Simulation summary

crystal  space group  case  functional  remark  calculated electronic band gap [eV]
In₁₅AgBa₂₄P₃₂  P1, No. 1  no spin  HSEsol  -  0.3
V₇TiAg₇GdO₈F₃₂  P1, No. 1  -  hybrid DFT (HSE06)  -  1.9
SrPb2NdGaTi3O12  P1  -  hybrid DFT (HSE06)  4f levels left out  3.8
ThCe₂PbGe₄O₁₆  P1, No. 1  -  DFT (r2SCAN)  -  1.4
Ge₃Se₅F₂  C222₁, No. 20  -  HSE06+D3  -  2.6
SrSn₃P₄O₁₆  P2₁, No. 4  -  DFT (PBEsol)  -  3.5
SrSO4  P212121  -  hybrid DFT (HSE06)  -  7.4
GdHf₁₆TaC₉N₃₆  P3m1, No. 156  -  hybrid DFT (HSE06)  -  3.5